Relaxed structures from a DFT study of cyclo[C(CHCHO)CHCHCHCH] adsorbed on Rh(100)

They can include metastable forms and reference structures, such as a clean host or a free molecule. Learned potentials proposed many of the starting structures, and made any amorphous part.

A slab (C7H6ORh80), relaxed in rev-vdW-DF2 with the first 48 atoms held:
94
Lattice="10.7803 0 0 0 10.7803 0 0 0 22.5" pbc="T T F"
Rh 0 0 6
Rh 2.695 0 6
Rh 5.39 0 6
Rh 8.085 0 6
Rh 0 2.695 6
Rh 2.695 2.695 6
Rh 5.39 2.695 6
Rh 8.085 2.695 6
Rh 0 5.39 6
Rh 2.695 5.39 6
Rh 5.39 5.39 6
Rh 8.085 5.39 6
Rh 0 8.085 6
Rh 2.695 8.085 6
Rh 5.39 8.085 6
Rh 8.085 8.085 6
Rh 1.347 1.347 7.906
Rh 4.043 1.347 7.906
Rh 6.738 1.347 7.906
Rh 9.433 1.347 7.906
Rh 1.347 4.043 7.906
Rh 4.043 4.043 7.906
Rh 6.738 4.043 7.906
Rh 9.433 4.043 7.906
Rh 1.347 6.738 7.906
Rh 4.043 6.738 7.906
Rh 6.738 6.738 7.906
Rh 9.433 6.738 7.906
Rh 1.347 9.433 7.906
Rh 4.043 9.433 7.906
Rh 6.738 9.433 7.906
Rh 9.433 9.433 7.906
Rh 0 0 9.811
Rh 2.695 0 9.811
Rh 5.39 0 9.811
Rh 8.085 0 9.811
Rh 0 2.695 9.811
Rh 2.695 2.695 9.811
Rh 5.39 2.695 9.811
Rh 8.085 2.695 9.811
Rh 0 5.39 9.811
Rh 2.695 5.39 9.811
Rh 5.39 5.39 9.811
Rh 8.085 5.39 9.811
Rh 0 8.085 9.811
Rh 2.695 8.085 9.811
Rh 5.39 8.085 9.811
Rh 8.085 8.085 9.811
Rh 9.43 1.347 11.734
Rh 1.342 1.354 11.745
Rh 4.029 1.36 11.745
Rh 6.737 1.351 11.736
Rh 1.353 4.035 11.729
Rh 4.037 4.042 11.744
Rh 6.738 4.042 11.743
Rh 9.435 4.041 11.738
Rh 1.357 6.745 11.721
Rh 4.054 6.742 11.729
Rh 6.751 6.726 11.749
Rh 9.416 6.73 11.746
Rh 1.353 9.439 11.719
Rh 4.043 9.44 11.725
Rh 6.735 9.434 11.722
Rh 9.428 9.429 11.718
Rh 0.003 8.097 13.541
Rh 2.698 8.098 13.545
Rh 10.775 10.739 13.54
Rh 5.39 0.004 13.555
Rh 5.393 2.692 13.551
Rh 8.08 2.696 13.626
Rh 10.779 2.651 13.62
Rh 0.043 5.406 13.561
Rh 2.692 5.404 13.605
Rh 5.385 5.405 13.552
Rh 8.082 5.411 13.643
Rh 5.387 8.096 13.553
Rh 8.084 8.109 13.555
Rh 2.696 10.766 13.553
Rh 8.081 10.771 13.55
Rh 2.721 2.689 13.673
C 0.23 3.488 15.594
C 8.429 3.51 15.616
O 8.329 4.836 15.567
C 0.564 4.929 15.561
C 2.038 5.027 15.615
C 1.488 2.734 15.66
C 9.722 2.844 15.659
C 2.582 3.667 15.685
H 1.541 1.711 16.033
H 9.7 1.821 16.047
H 7.596 2.984 16.122
H 3.557 3.451 16.122
H 10.712 5.648 16.093
H 2.518 5.852 16.15

A slab (C7H6ORh80), relaxed in rev-vdW-DF2 with the first 48 atoms held:
94
Lattice="10.7803 0 0 0 10.7803 0 0 0 22.5" pbc="T T F"
Rh 0 0 6
Rh 2.695 0 6
Rh 5.39 0 6
Rh 8.085 0 6
Rh 0 2.695 6
Rh 2.695 2.695 6
Rh 5.39 2.695 6
Rh 8.085 2.695 6
Rh 0 5.39 6
Rh 2.695 5.39 6
Rh 5.39 5.39 6
Rh 8.085 5.39 6
Rh 0 8.085 6
Rh 2.695 8.085 6
Rh 5.39 8.085 6
Rh 8.085 8.085 6
Rh 1.347 1.347 7.906
Rh 4.043 1.347 7.906
Rh 6.738 1.347 7.906
Rh 9.433 1.347 7.906
Rh 1.347 4.043 7.906
Rh 4.043 4.043 7.906
Rh 6.738 4.043 7.906
Rh 9.433 4.043 7.906
Rh 1.347 6.738 7.906
Rh 4.043 6.738 7.906
Rh 6.738 6.738 7.906
Rh 9.433 6.738 7.906
Rh 1.347 9.433 7.906
Rh 4.043 9.433 7.906
Rh 6.738 9.433 7.906
Rh 9.433 9.433 7.906
Rh 0 0 9.811
Rh 2.695 0 9.811
Rh 5.39 0 9.811
Rh 8.085 0 9.811
Rh 0 2.695 9.811
Rh 2.695 2.695 9.811
Rh 5.39 2.695 9.811
Rh 8.085 2.695 9.811
Rh 0 5.39 9.811
Rh 2.695 5.39 9.811
Rh 5.39 5.39 9.811
Rh 8.085 5.39 9.811
Rh 0 8.085 9.811
Rh 2.695 8.085 9.811
Rh 5.39 8.085 9.811
Rh 8.085 8.085 9.811
Rh 1.331 1.34 11.746
Rh 9.445 1.336 11.749
Rh 4.052 1.354 11.721
Rh 6.748 1.351 11.729
Rh 1.342 4.039 11.718
Rh 4.048 4.048 11.719
Rh 6.738 4.049 11.725
Rh 9.43 4.044 11.722
Rh 1.345 6.737 11.735
Rh 4.037 6.744 11.745
Rh 6.724 6.749 11.745
Rh 9.432 6.741 11.736
Rh 1.35 9.431 11.738
Rh 4.047 9.425 11.729
Rh 6.732 9.432 11.744
Rh 9.432 9.432 11.743
Rh 2.697 2.707 13.541
Rh 5.393 2.707 13.545
Rh 2.689 5.349 13.539
Rh 2.737 0.015 13.561
Rh 5.386 0.013 13.605
Rh 8.079 0.015 13.552
Rh 10.776 0.022 13.642
Rh 8.082 2.705 13.553
Rh 10.779 2.719 13.555
Rh 5.391 5.375 13.552
Rh 8.085 5.394 13.555
Rh 10.775 5.381 13.55
Rh 2.694 8.04 13.62
Rh 8.089 8.082 13.551
Rh 10.775 8.088 13.628
Rh 5.416 8.078 13.671
C 0.334 8.909 15.62
C 2.915 8.876 15.595
O 0.239 10.235 15.568
C 3.255 10.316 15.562
C 4.73 10.407 15.614
C 4.169 8.117 15.659
C 1.624 8.238 15.66
C 5.267 9.044 15.683
H 4.218 7.093 16.029
H 1.597 7.215 16.048
H 2.627 0.258 16.096
H 10.278 8.387 16.124
H 6.24 8.824 16.123
H 5.215 0.449 16.15

A slab (C7H6ORh80), relaxed in rev-vdW-DF2 with the first 48 atoms held:
94
Lattice="10.7803 0 0 0 10.7803 0 0 0 22.5" pbc="T T F"
Rh 0 0 6
Rh 2.695 0 6
Rh 5.39 0 6
Rh 8.085 0 6
Rh 0 2.695 6
Rh 2.695 2.695 6
Rh 5.39 2.695 6
Rh 8.085 2.695 6
Rh 0 5.39 6
Rh 2.695 5.39 6
Rh 5.39 5.39 6
Rh 8.085 5.39 6
Rh 0 8.085 6
Rh 2.695 8.085 6
Rh 5.39 8.085 6
Rh 8.085 8.085 6
Rh 1.347 1.347 7.906
Rh 4.043 1.347 7.906
Rh 6.738 1.347 7.906
Rh 9.433 1.347 7.906
Rh 1.347 4.043 7.906
Rh 4.043 4.043 7.906
Rh 6.738 4.043 7.906
Rh 9.433 4.043 7.906
Rh 1.347 6.738 7.906
Rh 4.043 6.738 7.906
Rh 6.738 6.738 7.906
Rh 9.433 6.738 7.906
Rh 1.347 9.433 7.906
Rh 4.043 9.433 7.906
Rh 6.738 9.433 7.906
Rh 9.433 9.433 7.906
Rh 0 0 9.811
Rh 2.695 0 9.811
Rh 5.39 0 9.811
Rh 8.085 0 9.811
Rh 0 2.695 9.811
Rh 2.695 2.695 9.811
Rh 5.39 2.695 9.811
Rh 8.085 2.695 9.811
Rh 0 5.39 9.811
Rh 2.695 5.39 9.811
Rh 5.39 5.39 9.811
Rh 8.085 5.39 9.811
Rh 0 8.085 9.811
Rh 2.695 8.085 9.811
Rh 5.39 8.085 9.811
Rh 8.085 8.085 9.811
Rh 9.429 1.34 11.726
Rh 1.363 1.359 11.742
Rh 4.044 1.36 11.749
Rh 1.345 4.037 11.73
Rh 4.04 4.04 11.735
Rh 6.742 4.035 11.719
Rh 9.434 4.036 11.725
Rh 9.444 6.746 11.731
Rh 4.038 6.751 11.724
Rh 6.749 6.754 11.701
Rh 1.341 9.431 11.724
Rh 4.043 9.441 11.733
Rh 9.425 9.427 11.741
Rh 6.721 1.359 11.75
Rh 1.369 6.715 11.754
Rh 6.736 9.437 11.753
Rh 8.1 2.684 13.547
Rh 10.762 2.69 13.545
Rh 0 5.384 13.548
Rh 5.403 5.412 13.518
Rh 2.678 8.101 13.549
Rh 5.385 0.011 13.564
Rh 8.088 0.005 13.561
Rh 2.661 2.646 13.617
Rh 2.683 5.41 13.613
Rh 8.094 5.384 13.571
Rh 8.068 8.044 13.642
Rh 0.006 8.087 13.557
Rh 5.39 8.102 13.614
Rh 2.692 10.763 13.553
Rh 10.776 10.776 13.554
Rh 5.419 2.72 13.72
O 3.153 3.93 15.263
C 6.033 5.287 15.548
C 4.309 3.318 15.592
C 7.452 5.737 15.555
C 5.197 6.473 15.591
C 7.448 7.218 15.588
C 6.04 7.655 15.626
C 5.621 3.889 15.67
H 4.152 6.468 15.895
H 4.159 2.381 16.148
H 8.2 5.176 16.132
H 6.357 3.236 16.159
H 8.205 7.747 16.178
H 5.742 8.565 16.155

A slab (C7H6ORh80), relaxed in rev-vdW-DF2 with the first 48 atoms held:
94
Lattice="10.7803 0 0 0 10.7803 0 0 0 22.5" pbc="T T F"
Rh 0 0 6
Rh 2.695 0 6
Rh 5.39 0 6
Rh 8.085 0 6
Rh 0 2.695 6
Rh 2.695 2.695 6
Rh 5.39 2.695 6
Rh 8.085 2.695 6
Rh 0 5.39 6
Rh 2.695 5.39 6
Rh 5.39 5.39 6
Rh 8.085 5.39 6
Rh 0 8.085 6
Rh 2.695 8.085 6
Rh 5.39 8.085 6
Rh 8.085 8.085 6
Rh 1.347 1.347 7.906
Rh 4.043 1.347 7.906
Rh 6.738 1.347 7.906
Rh 9.433 1.347 7.906
Rh 1.347 4.043 7.906
Rh 4.043 4.043 7.906
Rh 6.738 4.043 7.906
Rh 9.433 4.043 7.906
Rh 1.347 6.738 7.906
Rh 4.043 6.738 7.906
Rh 6.738 6.738 7.906
Rh 9.433 6.738 7.906
Rh 1.347 9.433 7.906
Rh 4.043 9.433 7.906
Rh 6.738 9.433 7.906
Rh 9.433 9.433 7.906
Rh 0 0 9.811
Rh 2.695 0 9.811
Rh 5.39 0 9.811
Rh 8.085 0 9.811
Rh 0 2.695 9.811
Rh 2.695 2.695 9.811
Rh 5.39 2.695 9.811
Rh 8.085 2.695 9.811
Rh 0 5.39 9.811
Rh 2.695 5.39 9.811
Rh 5.39 5.39 9.811
Rh 8.085 5.39 9.811
Rh 0 8.085 9.811
Rh 2.695 8.085 9.811
Rh 5.39 8.085 9.811
Rh 8.085 8.085 9.811
Rh 1.35 1.345 11.724
Rh 4.038 1.362 11.74
Rh 6.749 1.354 11.73
Rh 9.433 1.36 11.738
Rh 1.356 4.044 11.727
Rh 4.058 4.046 11.733
Rh 6.743 4.043 11.741
Rh 9.427 4.037 11.736
Rh 1.342 6.735 11.735
Rh 6.74 6.734 11.741
Rh 9.412 6.738 11.735
Rh 1.35 9.43 11.72
Rh 4.041 9.428 11.719
Rh 6.736 9.437 11.718
Rh 9.433 9.444 11.722
Rh 4.029 6.714 11.761
Rh 8.089 0.005 13.548
Rh 5.396 2.671 13.542
Rh 8.081 8.127 13.541
Rh 10.777 8.111 13.544
Rh 2.697 10.763 13.546
Rh 5.394 10.77 13.547
Rh 0 -0.001 13.55
Rh 2.736 2.632 13.606
Rh 0.08 2.719 13.621
Rh 2.69 5.412 13.635
Rh 5.371 5.397 13.572
Rh 10.774 5.421 13.56
Rh 2.69 8.092 13.555
Rh 5.387 8.098 13.552
Rh 8.086 2.683 13.684
Rh 8.076 5.457 13.704
O 2.269 3.93 15.193
C 0.945 3.626 15.405
C 8.797 3.198 15.626
C 7.361 3.373 15.639
C 0.048 4.791 15.587
C 9.412 4.548 15.654
C 7.09 4.823 15.656
C 8.347 5.522 15.796
H 6.133 5.237 15.99
H 9.299 2.35 16.098
H 6.667 2.658 16.086
H 0.83 2.764 16.091
H 0.459 5.684 16.079
H 8.478 6.54 16.165

A slab (C7H6ORh80), relaxed in rev-vdW-DF2 with the first 48 atoms held:
94
Lattice="10.7803 0 0 0 10.7803 0 0 0 22.5" pbc="T T F"
Rh 0 0 6
Rh 2.695 0 6
Rh 5.39 0 6
Rh 8.085 0 6
Rh 0 2.695 6
Rh 2.695 2.695 6
Rh 5.39 2.695 6
Rh 8.085 2.695 6
Rh 0 5.39 6
Rh 2.695 5.39 6
Rh 5.39 5.39 6
Rh 8.085 5.39 6
Rh 0 8.085 6
Rh 2.695 8.085 6
Rh 5.39 8.085 6
Rh 8.085 8.085 6
Rh 1.347 1.347 7.906
Rh 4.043 1.347 7.906
Rh 6.738 1.347 7.906
Rh 9.433 1.347 7.906
Rh 1.347 4.043 7.906
Rh 4.043 4.043 7.906
Rh 6.738 4.043 7.906
Rh 9.433 4.043 7.906
Rh 1.347 6.738 7.906
Rh 4.043 6.738 7.906
Rh 6.738 6.738 7.906
Rh 9.433 6.738 7.906
Rh 1.347 9.433 7.906
Rh 4.043 9.433 7.906
Rh 6.738 9.433 7.906
Rh 9.433 9.433 7.906
Rh 0 0 9.811
Rh 2.695 0 9.811
Rh 5.39 0 9.811
Rh 8.085 0 9.811
Rh 0 2.695 9.811
Rh 2.695 2.695 9.811
Rh 5.39 2.695 9.811
Rh 8.085 2.695 9.811
Rh 0 5.39 9.811
Rh 2.695 5.39 9.811
Rh 5.39 5.39 9.811
Rh 8.085 5.39 9.811
Rh 0 8.085 9.811
Rh 2.695 8.085 9.811
Rh 5.39 8.085 9.811
Rh 8.085 8.085 9.811
Rh 6.737 1.346 11.729
Rh 9.443 1.34 11.722
Rh 1.361 1.361 11.745
Rh 4.039 1.352 11.744
Rh 1.356 4.039 11.742
Rh 4.031 4.037 11.726
Rh 6.737 4.037 11.72
Rh 9.442 4.042 11.717
Rh 1.346 6.735 11.726
Rh 4.048 6.749 11.741
Rh 6.75 6.749 11.734
Rh 9.428 6.748 11.729
Rh 1.343 9.438 11.727
Rh 4.053 9.426 11.74
Rh 6.744 9.436 11.741
Rh 9.412 9.418 11.749
Rh 5.391 0.012 13.544
Rh 8.095 2.692 13.539
Rh 8.125 5.364 13.53
Rh 10.774 5.393 13.546
Rh 2.661 8.09 13.543
Rh 0.002 0.001 13.555
Rh 8.088 0.022 13.552
Rh 5.399 2.703 13.607
Rh 10.761 2.695 13.55
Rh 2.692 5.398 13.607
Rh 5.41 5.379 13.572
Rh 0.009 8.083 13.555
Rh 8.14 8.07 13.646
Rh 2.691 10.762 13.553
Rh 2.68 2.678 13.693
Rh 5.314 8.112 13.664
O 6.656 8.076 15.357
C 5.024 3.335 15.619
C 4.822 4.802 15.587
C 3.365 5.066 15.606
C 5.893 5.769 15.596
C 5.673 7.215 15.612
C 3.696 2.726 15.713
C 2.704 3.763 15.706
H 6.906 5.429 15.86
H 3.536 1.727 16.118
H 5.889 2.907 16.14
H 1.693 3.647 16.095
H 2.962 5.944 16.122
H 4.84 7.617 16.215
